Calculated properties

When substitutional Hf on the Ta site (HfTa) in 2H-tantalum(IV) sulfide [P63/mmc] (doped with 4.17% hafnium) is calculated with r²SCAN+rVV10 (remark: doubtful: the cells may differ in a second way, such as a distortion that only some of them made, so their differences needn't come from the stated change), the density of states within about 0.4 eV of the Fermi energy is 0.553 states/eV per atom. When NbAu2 [P6/mmm] is calculated with SG4, the density of states within about 0.4 eV of the Fermi energy is 0.354 states/eV per atom. We ran DFT-r2SCAN on Pt4Pd5In4 [P-1] and found that its density of states within about 0.4 eV of the Fermi energy is 0.401 states/eV per atom. We ran MVS on Cd substituting for Co (12-fold site) in Co4N [Pm-3m] (1 in 32) and found that its density of states within about 0.4 eV of the Fermi energy is 0.895 states/eV per atom, its spin polarization P close to the Fermi level is -85.78 % and its largest on-site spin moment is 2.034 μB.